First-principles data

ZnSnGe2O7 (C2) was studied in mBJ, where its computed band gap equals 4.05 eV.
Within HSE06@PBE, ordered Ge0.5Si0.5S2 (I-4) is found to have a computed band gap of 3.42 eV.
Sr4As2O (I4/mmm) (+3% strain applied along the [110] axis) was studied in revPBE, where its strain energy E_s equals 5.773 meV per atom and its uniaxial stress (+ tensile, − compressive) equals 2.099 GPa.
Within PET-MAD-S 1.6 (machine-learned potential), Ga2NP (P-4m2) (-3.6% [100] uniaxial strain, lateral dimensions fixed) (remark: without LO-TO splitting) is found to have a highest optical phonon frequency at Γ of 540 cm⁻¹.
Sn2Zn5S6Se (R3m) was studied in PBE, where its cell volume per atom equals 23.8 Å^3/atom.
CaHfLi2Sn4 (P4/mmm) (on the lattice of CaHfAg2Sn4) was studied in rev-vdW-DF2, where its computed band gap equals 0.00 eV.
V2ZrTiN4 (Pmm2) was studied in PBEsol, where its DOS near E_F (about ±0.2 eV) equals 0.614 states/eV per atom.
ordered GeS1.75Se0.25 (P3m1) was studied in MACE-MPA-0+D3(BJ) (machine-learned potential), where its cell volume per atom equals 20.2 Å^3/atom.